First-principles data

crystal; space group; case; method; remark; result
tetragonal lanthanum dicarbide; I4/mmm, no. 139; r2SCAN structure; r²SCAN + Boltzmann transport with a constant mean free path; this method missed its lab check; "ordinary Hall coefficient for B ∥ a and ω_cτ ≪ 1 at 295 K (R_H < 0 for electrons) -2.71 ×10⁻¹⁰ m³/C; 295 K low-field ordinary Hall coefficient (B along c, electrons negative, holes positive) -2.80 ×10⁻¹⁰ m³/C; low-field ordinary Hall constant at 295 K, averaged over field directions (positive if hole-like) -2.74 ×10⁻¹⁰ m³/C"
one Y atom on suspended single-layer h-BN with a double vacancy; -; at the transition state for passing through; r²SCAN+rVV10; -; "magnitude of z relative to the sheet midplane 0.00 angstrom; Bader charge of Y 1.92 e; Hirshfeld magnetic moment of Y 0.21 Bohr magnetons; total magnetic moment 1 Bohr magnetons; nearest-neighbour Y–N distance 2.08 angstrom; nearest-neighbour Y–B distance 2.41 angstrom"
amorphous In-Ga mixed oxide with a molar In-to-Ga ratio of 3:1; -; "O atom (bonded to 3 In; 3.63 Å from the defect) at an O vacancy holding one H (charge -1; as H on metal; the missing O was bonded to 3 In and 1 Ga; nearest metals In at 2.0 Å, Ga at 2.1 Å, In at 2.5 Å, In at 3.3 Å and In at 3.6 Å)"; r²SCAN; "such values missed their lab check; a learned potential made the glass; it may ionize in a larger cell; metals trap two of the electrons, and in HSE06 such forms are almost never as stable as charge +1; includes a lasting rearrangement of the glass"; "¹⁷O C_Q 5.08 MHz; asymmetry η_Q of the quadrupole coupling tensor 0.62"
surface step Ru(CH2C(CH)CH2)(CO)3* → Ru(CO)3* + CH2C(CH)CH2* on the Ru(0001) surface; -; -; harmonic transition-state theory on RPBE//rev-vdW-DF2; only an estimate, as no saddle converged; log10 of the reverse rate constant in s⁻¹ at 300 °C, per site at unit coverages 10.6
perovskite-phase BaTiO3; -; (001) film clamped to the lattice of SrVO3, space group P4mm, pseudocubic axes a ≤ b, single domain at 0 K and fixed strain; r²SCAN+rVV10 with PBEsol's Born charges and ε∞; "this method missed its lab check; the cell is polar, so this may be a frozen ferroelectric's response"; "⟨ε_s⟩ 36.3; static ε_r perpendicular to the film surface 16.5; static relative permittivity along the a axis 46.2; b-axis static dielectric constant 46.2; static relative permittivity along the c axis 16.5"
HfO2(-111) (monoclinic, hydroxylated, terminal OH 2.3/nm², bridging OH 2.3/nm²); -; band of the Mo-C stretch of C bonded to Mo and O (one mode per cell) at the reacting site after the step Mo(CO)6 → Mo(CO)5* + CO, 1.3 nm² cell; GGA-PBEsol; "not checked against measurements; the product may have lower forms"; I_IR per cell (E ⊥ surface) 2.1 km/mol
an intermediate of the gas-phase ligand exchange ScCp3 + Al(CH3)3 → Sc(CH3)Cp2 + Al(CH3)2Cp; -; singlet, with both the old and the new bonds; ωB97X-D3(BJ); -; "S_rel (298 K, 1 bar, separated reactants as zero) -197.9 J/(mol K); Σq_Hirshfeld (atoms of reactant 1) 0.16 e"
an isolated pair of neutral B and Ar atoms; -; lowest electronic state found, relative to the separate atoms; scalar-relativistic r²SCAN; not checked against measurements; "interatomic potential at 0.7 Å 114.2 eV; interatomic potential at 0.8 Å 73.54 eV; interatomic potential at 0.9 Å 46.23 eV; interatomic potential at 1 Å 28.95 eV; interatomic potential at 1.1 Å 18.29 eV; interatomic potential at 1.2 Å 11.76 eV"
Nd-doped monoclinic ZrO2 (P21/c) with Nd on 18.8% of cation sites and charge-compensating vacancies on 4.69% of O sites; -; stress-free, one quasi-random Zr26Nd6O61 cell; GGA-PBEsol; not checked against measurements; ⟨ε_∞⟩ 5.08
hydroxylated monoclinic ZrO2 (-111) surface with a bridging OH density of 4.5 nm⁻²; -; HfI4 adsorbed, 1.33 nm² cell; transition-state theory on rev-vdW-DF2//r²SCAN+rVV10; "not checked against measurements; includes a rearrangement of the surface"; "E_a(molecular desorption, 250 °C) in the Arrhenius rate law 2.65 eV; log10(k_des/s⁻¹) for molecular desorption at 150 °C -13.8; log10(k_des/s⁻¹) for molecular desorption at 250 °C -7.7; log10(k_des/s⁻¹) for molecular desorption at 350 °C -3.6; log10(k_des/s⁻¹) for molecular desorption at 450 °C -0.7"
gas-phase dissociation V(NEtMe)3 → V(NEtMe)2 + NEtMe; -; -; B2GP-PLYP-D3(BJ)//ωB97X-D3(BJ); not checked against measurements; D_0 3.20 eV
a-In–Ga–Zn–O with cation ratio In:Ga:Zn = 2:2:1; -; "O atom (bonded to 1 In and 2 Ga; 2.66 Å from the defect) at interstitial H (charge +1; as a hydroxyl; nearest metals Ga at 2.3 Å, Zn at 2.6 Å, Ga at 2.9 Å, In at 3.1 Å and Ga at 3.2 Å)"; r²SCAN; "not checked against measurements; a learned potential made the glass; includes a lasting rearrangement of the glass; without the cell's charged background, about 0.2 eV higher per unit of positive charge; with the core hole its sign may differ"; "O 1s binding energy shift in the initial-state approximation, relative to the O mean in the pristine film 0.61 eV; change in the atom's initial-state O 1s binding energy on introducing the defect -0.07 eV"
otherwise H-passivated Si(110) surface; -; reaction F* + H* → HF(g) (recombinative desorption) at two bonded surface atoms (Si-F and Ge-H), 1.25 nm² cell; transition-state theory on HSE06-D3(BJ)//r²SCAN+rVV10 with a CCSD(T) cluster correction; "r2SCAN+rVV10 missed its lab check on barriers; the products lie above the transition state"; "log₁₀ k at 400 °C (barrier crossing, k in s⁻¹) -8.8; log₁₀ k at 600 °C (barrier crossing, k in s⁻¹) -3.7; log₁₀ k at 800 °C (barrier crossing, k in s⁻¹) -0.5; log₁₀ k at 1000 °C (barrier crossing, k in s⁻¹) 1.7"
Ti single atom + V_Se(top) + V_Se(bottom), nearest pair, in free-standing 1T-PtSe2 monolayer; -; where it lands, in a periodic sheet of 46 atoms; HSE06+rVV10 on r²SCAN+rVV10 geometries; -; "highest occupied eigenvalue aligned to the electrostatic vacuum potential on the atom's side -5.68 eV; LUMO energy referenced to vacuum at the atom-bearing face -4.27 eV"
amorphous Ga-Zn mixed oxide with a molar Ga-to-Zn ratio of 5:1; -; "Ga atom (with a share of the trapped electrons; neighbours O at 1.85 and 1.92 Å; H at 1.63 Å; nearest metal Ga at 2.48 Å; 1.35 Å from the defect) at an O vacancy holding one H (charge -1; as H on metal; the missing O was bonded to 3 Ga; nearest metals Ga at 1.3 Å, Ga at 2.0 Å, Ga at 2.4 Å, Ga at 3.0 Å and Ga at 3.5 Å)"; HSE06 ΔSCF on r²SCAN geometries; "not checked against measurements; a learned potential made the glass; metals trap two of the electrons, and in HSE06 such forms are almost never as stable as charge +1; without the cell's charged background, about 0.2 eV higher per unit of positive charge"; ΔBE(Ga 2p) relative to the Ga mean in the defect-free film -0.74 eV
acac ligand loss from Al(N(CH3)2)2(acac)* to give Al(N(CH3)2)2* and acac* on the Al/Co termination of CoAl(110); -; acac: acetylacetonate; rev-vdW-DF2; -; "TS Al···O distance (bond cleavage) 2.91 angstrom; TS imaginary mode frequency with a frozen slab (absolute value) 13 cm⁻¹; total net Bader charge of the adsorbed species in the TS geometry -1.21 e; zero-point energy correction to the forward activation energy -0.06 eV"
gaseous RhH(CH3O)(acac)(CO); -; acac: acetylacetonate; ωB97X-D3(BJ); a species has a lower, rearranged form; permanent dipole moment 4.29 D
a-InGaZnO4 cooled at a rate of 270 × 10¹² K/s; -; "In atom (with a share of the trapped electrons; neighbours O at 2.12, 2.17, 2.24 and 2.29 Å; nearest metal Zn at 2.60 Å; 1.85 Å from the defect) at an O vacancy (charge 0; the missing O was bonded to 2 In, 1 Ga and 1 Zn; nearest metals Zn at 1.8 Å, In at 1.9 Å, In at 2.7 Å, Ga at 3.3 Å and Ga at 3.5 Å)"; HSE06 on r²SCAN geometries; "such values missed their lab check, which had only other elements; a learned potential made the glass; includes a lasting rearrangement of the glass"; "quadrupole coupling constant C_Q of ¹¹⁵In -377 MHz; asymmetry η_Q of the quadrupole coupling tensor 0.48"
Co(PF3)4(a) → Co(PF3)3(a) + PF3(a) at the Si-terminated CoSi2(111) surface; -; -; harmonic transition-state theory on RPBE//rev-vdW-DF2; "the surface itself rearranges; the saddle is mainly another motion than the bond's breaking"; "log10(k_1/s⁻¹), forward step, T = 200 °C 1.5; log10(k_1/s⁻¹), forward step, T = 300 °C 3.4; log10(k_1/s⁻¹), forward step, T = 400 °C 4.7"
Al0.75Sc0.25N with 12.5% cation-site In doping in the layered-hexagonal (h-BN-type) phase, layers held planar; -; stress-free, one quasi-random Al30Sc12In6N48 cell; r²SCAN+rVV10; -; "cell volume per cation 22.42 Å3; c/a ratio 1.263"
bilayer α-In2Se3 with oppositely polarized layers (tetrahedral sides inward) in AcBbA BcCaB registry; -; sites lettered from the bottom, anions in capitals, doped by two symmetric gates, carriers at 300 K, atoms held fixed; r²SCAN+rVV10; not checked against measurements; "layer-resolved hole fraction (layer 1 from the bottom, n_h = 3×10¹³ cm⁻²) 0.50; layer-resolved hole fraction (layer 2 from the bottom, n_h = 3×10¹³ cm⁻²) 0.50; layer-resolved hole fraction (layer 1 from the bottom, n_h = 1×10¹³ cm⁻²) 0.50; layer-resolved hole fraction (layer 2 from the bottom, n_h = 1×10¹³ cm⁻²) 0.50; layer-resolved hole fraction (layer 1 from the bottom, n_h = 0.3×10¹³ cm⁻²) 0.49; layer-resolved hole fraction (layer 2 from the bottom, n_h = 0.3×10¹³ cm⁻²) 0.51"
homogeneous gas reaction in which MoO2Cl2 and Al(CH3)3 swap ligands to yield MoO2(CH3)Cl and Al(CH3)2Cl; -; -; transition-state theory with Eckart tunneling on PBE0-D3(BJ)//ωB97X-D3(BJ); "not checked against measurements; overstated, as the saddle lies below the reactants"; "log10(k_∞/cm³ molecule⁻¹ s⁻¹) at 100 °C -10.5; log10(k_∞/cm³ molecule⁻¹ s⁻¹) at 200 °C -11.5; log10(k_∞/cm³ molecule⁻¹ s⁻¹) at 300 °C -12.0; log10(k_∞/cm³ molecule⁻¹ s⁻¹) at 400 °C -12.4"
the gas-phase dissociative ionization e⁻ + SnMeF3 → SnMeF2 + F⁺ + 2 e⁻; -; -; B2GP-PLYP-D3(BJ)//ωB97X-D3(BJ); not checked against measurements; thermochemical threshold E_th(0 K) 22.20 eV
rutile-based superlattice of TiO2 and ZrO2 layered parallel to the (110) plane; -; 1 and 3 cation planes in turn, stress-free, space group Pm; DD-PBE0 on r²SCAN+rVV10 geometries; not checked against measurements; computed band gap 4.36 eV
O vacancy in amorphous In–Ga–Zn–O with a cation ratio In:Ga:Zn of 3:1:2; -; mean over samples, Fermi level at the conduction band minimum, against ½O2; HSE06; "a learned potential made the glass; not checked against measurements"; combined formation (lowest) and long-range migration energy, E_f + E_b, in the +2 charge state 2.95 eV
H-passivated Ge(100)-(2×1), each dimer atom bonded to one H; -; reaction Ge-H* + SiMe3(NMe2) → Ge-NMe2* + SiHMe3 (ligand's swap with surface hydrogen), 1.28 nm² cell; r²SCAN+rVV10; not checked against measurements; "reactant adsorption energy (negative if bound) -0.45 eV; net reaction energy including product desorption, from separated reactants to separated products 0.35 eV; ΔE_rxn from the separated reactants to the adsorbed products, prior to desorption 0.07 eV; energy needed to release the adsorbed product into the gas phase 0.29 eV"
borophosphosilicate glass with three B and two P to 14 Si (modelled as Si28B6P4O75); -; reaction B-O + H2O → B-OH + H-O of one molecule with one B-O bond, at the bond with the lowest transition state found; PBE0-D3(BJ) on r²SCAN+rVV10 geometries; "barely checked against measurements; the glass is a bond-switching model; probably about 0.2 eV too low, to judge by coupled cluster on molecules"; activation energy relative to the molecule's lowest-energy state next to the bond 0.86 eV
gas-phase dissociative electron attachment e⁻ + Hf(tBu)Cl3 → HfCl3⁻ + tBu; -; -; B2GP-PLYP-D3(BJ)//ωB97X-D3(BJ); not checked against measurements; thermochemical threshold E_th(0 K) 1.74 eV
gas-phase electron-impact dissociative ionization VI3 + e⁻ → I⁺ + VI2 + 2e⁻; -; -; ωB97M-V//ωB97X-D3(BJ); "not checked against measurements; includes a large, rough spin-orbit shift"; thermochemical threshold E_th(0 K) 12.13 eV
gas-phase reaction Fe(CO)4(NMe3) → Fe(CO)3(NMe3) + CO; -; -; ωB97M-V//PBE0-D3(BJ); "this method missed its lab check; unsure, as CCSD(T) disagrees; a ground state's spin is unsure"; "bond dissociation enthalpy (BDE) at 298 K 97.6 kJ mol⁻¹; ΔG_rxn at 298 K and 1 bar 40 kJ mol⁻¹; ΔG_rxn at 500 K and 1 bar 1 kJ mol⁻¹; ΔG_rxn at 700 K and 1 bar -37 kJ mol⁻¹"
gas-phase ion-pair formation e⁻ + CuCp(py) → CuCp⁻ + pyridine⁺ + e⁻; -; py: pyridine; ωB97M-V//ωB97X-D3(BJ); "not checked against measurements; a structure keeps a stray imaginary mode"; thermochemical threshold E_th(0 K) 9.92 eV
a-In–Ga–Zn–O with cation ratio In:Ga:Zn = 5:1:6; -; "O atom (bonded to 2 In and 1 Zn; 2.85 Å from the defect) at an O vacancy holding one H (charge -1; as H on metal; the missing O was bonded to 1 In, 1 Ga and 1 Zn; nearest metals Ga at 1.6 Å, In at 2.2 Å, Zn at 2.9 Å, In at 3.3 Å and In at 3.5 Å)"; HSE06 on r²SCAN geometries; "such values missed their lab check; a learned potential made the glass; it may ionize in a larger cell; metals trap two of the electrons, and in HSE06 such forms are almost never as stable as charge +1"; ¹⁷O C_Q 4.09 MHz